Simulation summary

gas-phase reaction Ti(C5Me5)F3 → Ti(C5Me5)F2 + F; a collision-limit estimate on PBE0-D3(BJ) (remark: not checked against measurements); log10 of an upper bound on the high-pressure rate constant in s⁻¹ (200 °C) -40.2; log10 of an upper bound on the high-pressure rate constant in s⁻¹ (300 °C) -30.1; log10 of an upper bound on the high-pressure rate constant in s⁻¹ (400 °C) -23.1
gas-phase reaction MoCl2(NH2)3 → MoCl2(NH2)2 + NH2; a collision-limit estimate on ωB97M(2)//PBE0-D3(BJ) (remark: not checked against measurements); log10 of an upper bound on the high-pressure rate constant in s⁻¹ (200 °C) -11.0; log10 of an upper bound on the high-pressure rate constant in s⁻¹ (300 °C) -5.7; log10 of an upper bound on the high-pressure rate constant in s⁻¹ (400 °C) -2.0